DFT results

r2SCAN predicts that Fe2Co7Al2B8 [I-4m2] has a maximum magnetic moment on an individual atom of 1.57 μB, a magnetization of 0.35 T, an abs((N_↑ − N_↓)/(N_↑ + N_↓)) at E_F of 19 % and a magnetic energy difference ΔE = E_other − E_FM (lowest-energy other order) of 9 meV per magnetic atom.
r2SCAN gives Sr3Ti3O8 [Pmma] (remark: the magnetic order is undecided) a maximum magnetic moment on an individual atom of 0.13 μB, a magnetization of 0.03 T, an abs((N_↑ − N_↓)/(N_↑ + N_↓)) at E_F of 40 % and a magnetic energy difference ΔE = E_other − E_FM (lowest-energy other order) of 2 meV per magnetic atom.